Calculated properties

We ran DFT (PBEsol) on AlAsGa$_3$P$_3$ (No. 160) (-4.5% equibiaxial strain in (11$\bar{2}$0)) and found that its conduction-band effective mass is 0.34 m_e.